First-principles data

missing O atom with 2 H atoms added, near the boundary of amorphous Al<sub>2</sub>O<sub>3</sub> on amorphous SiO<sub>2</sub>, 1.2 Å from interface 1 on the amorphous Al<sub>2</sub>O<sub>3</sub> side by HISS (remark: one site in one model; a metastable level in HSE06; the defect moves or rebonds away from this site; a nearby site is lower; a lower state of another sort isn't counted; the same calculation in HSE06 missed its lab check) → ε(+1/0) − E<sub>VBM</sub>, a-Al<sub>2</sub>O<sub>3</sub> 2.11 eV